[PET-MAD-S 1.6 (machine-learned potential)] cubic Ba6SnS8 (Fm-3m, cubic): lowest zone-centre optic mode frequency (negative when imaginary) = 54.87 cm-1
[DFT-r2SCAN] orthorhombic RuS2 (Pnnm, orthorhombic): theoretical lowest direct bandgap = 1.683 eV [experimental value: RuS2 (Pa-3): smallest direct gap = 1.85 eV]
[PET-OMat-S (machine-learned potential)] tetragonal BeAg2SnSe4 (I-42m, tetragonal): Voigt–Reuss–Hill shear modulus = 17.17 GPa, VRH Young's modulus = 46.26 GPa, single-crystal elastic constant C11 = 61.02 GPa, single-crystal elastic constant C12 = 43.85 GPa, single-crystal elastic constant C13 = 42.68 GPa, single-crystal elastic constant C33 = 74.20 GPa
[MS1] MgTiRhTl (F-43m): directionally averaged hole effective mass (harmonic mean) = 0.759 m_e